DFT results

crystal	case	functional	remark	log10 of the net rate per site in s⁻¹, ignoring competing reactions (150 °C)	log10 of the net rate per site in s⁻¹, ignoring competing reactions (250 °C)	log10 of the net rate per site in s⁻¹, ignoring competing reactions (350 °C)	log10 of the net rate per site in s⁻¹, ignoring competing reactions (450 °C)
clean ruthenium (0001) surface	reaction CHO2* → CHO* + O* at a full inhibitor layer of HCOOH (bound by HCOOH → CHO2* + ½ H2; 7.6 per nm²), 1.57 nm² cell	transition-state theory on r2SCAN+rVV10	this method missed its lab check on layers' densities and losses; a higher saddle may lie on the way; the product can fall back, so it assumes a further step that takes 1 s; the products may lie far above their lowest places; with estimated vibrations	-23.9	-19.4	-16.3	-14.1